Calculated properties

r2SCAN+rVV10 gives amorphous (Al2O3)0.6(Ta2O5)0.4 (remark: a learned potential made the glass; this method failed its lab check; its conductivities tend to be low) a Allen-Feldman thermal conductivity at 300 K of 0.808 W/(m K) and a thermal diffusivity at 300 K of 0.360 mm²/s. r2SCAN+rVV10 predicts that amorphous (SiO2)0.722(ZnO)0.247(Al2O3)0.031 (remark: a learned potential made the glass; this method failed its lab check; its conductivities tend to be low) has a Allen-Feldman thermal conductivity at 300 K of 0.789 W/(m K) and a thermal diffusivity at 300 K of 0.434 mm²/s.